Calculated properties

We ran PBEsol on a (100) slab of V9W intermetallic (P21/m, monoclinic) (film 14.0 angstroms in thickness) and found that its workfunction is 3.98 eV. When a neutral tin-on-silicon antisite defect (Sn_Si) (site 5 of 6) in SnSi3C2Ge2 (Pm, monoclinic) (vs. pure elements, 32 atoms/cell) is calculated with SevenNet-0 (machine-learned potential), the E_f is 1.27 eV.